First-principles data

formula & space group & case & measured & method & remark & result \\
\hline
hexagonal N1 Nb1 & P$\bar{6}$m2 & - & N1 Nb1 (fcc, Fm-3m): density = 8.47 g/cm³; N1 Nb1 (phase not stated): cohesive energy = 7.51 eV per atom & DFT (r2SCAN) & - & density 8.25 g/cm³; energy above competing phases 11 meV/atom; cohesive energy 6.94 eV/atom; states at Fermi level 0.15 per eV per atom \\
In0.375Ga0.625As0.75P0.25/Al0.3125Ga0.6875As on GaAs(001) & - & - & - & HSE06+SOC & - & electron barrier from the first layer into the second 0.433 eV; hole barrier from the first layer into the second 0.187 eV; calculated first layer's gap 1.10 eV; calculated second layer's gap 1.72 eV \\
tetragonal Ca3 O12 Ti2 Zn1 Zr2 & P4$_{2}$/n & - & - & DFT (r2SCAN) & - & shear modulus 97 GPa; Young's modulus 248 GPa \\
SiH on ZrSeS & - & - & - & r2SCAN+rVV10 with HSE06 band edges & this method failed a lab check: barrier for holes & hole barrier from the lower sheet into the upper -0.733 eV \\
Au(111)/PbI$_{2}$(0001) [4H polytype] & - & - & - & r2SCAN+rVV10 & this method failed a lab check: work of separation & work of separation 0.426 J/m² \\
CoSi on BeTe(110) & - & - & - & DFT (r2SCAN) & - & interface energy 2.02 J/m² \\
orthorhombic Be2 Ni2 Ru1 Tm1(221) surface & Cmmm & non-spin-polarized & - & DFT (r2SCAN) & - & work function 4.07 eV \\
In(001)/BeS(100), coincidence cell 2 & - & - & - & r2SCAN+rVV10 & this method failed a lab check: work of separation & work of separation 0.651 J/m² \\